Simulation summary

With DFT (r2SCAN), we obtain for a silicon dopant on a gallium site (SiGa) (next to 4 Sb) in Ga₆AsSb₅ (C2, monoclinic) (1 in 24) (remark: doubtful) a substitution energy E_sub of 1.24 eV.